Calculated properties

With r2SCAN+rVV10, we obtain for Sn5BiSb4 [I4/mmm] an interband ε2 (0.5 eV) of 10, an interband ε2 (0.75 eV) of 26, an interband ε2 (1 eV) of 110, an interband ε2 (1.25 eV) of 57, an interband ε2 (1.5 eV) of 47 and an interband ε2 (2 eV) of 19.
With r2SCAN, we obtain for SrPt2InSi [P4/nmm] an interband ε2 (0.5 eV) of 81, an interband ε2 (0.75 eV) of 45, an interband ε2 (1 eV) of 35, an interband ε2 (1.25 eV) of 19, an interband ε2 (1.5 eV) of 16 and an interband ε2 (2 eV) of 11.
Calculations on MgHf2Au2 [P4/mbm] with r2SCAN yield an interband ε2 (0.5 eV) of 44, an interband ε2 (0.75 eV) of 39, an interband ε2 (1 eV) of 45, an interband ε2 (1.25 eV) of 33, an interband ε2 (1.5 eV) of 25 and an interband ε2 (2 eV) of 20.
Calculations on Mg7Ni2In2 [Immm] with r2SCAN yield an interband ε2 (3 eV) of 12 and an interband ε2 (5 eV) of 2.6.
With r2SCAN+rVV10, we obtain for BaYbPBr [R3m] an interband ε2 (0.5 eV) of 9.2, an interband ε2 (0.75 eV) of 5.0, an interband ε2 (1 eV) of 3.6, an interband ε2 (1.25 eV) of 2.1, an interband ε2 (1.5 eV) of 1.6 and an interband ε2 (2 eV) of 2.3.
With r2SCAN, we obtain for Sc2PtSn2 [C2/m] an interband ε2 (0.5 eV) of 51, an interband ε2 (0.75 eV) of 37, an interband ε2 (1 eV) of 22, an interband ε2 (1.25 eV) of 23, an interband ε2 (1.5 eV) of 22 and an interband ε2 (2 eV) of 19.
With r2SCAN, we obtain for Ca5Ga2Sn5 [C2/m] an interband ε2 (3 eV) of 13 and an interband ε2 (5 eV) of 5.5.
Calculations on Nb6SnSb [Pm-3] with r2SCAN yield an interband ε2 (3 eV) of 22 and an interband ε2 (5 eV) of 9.0.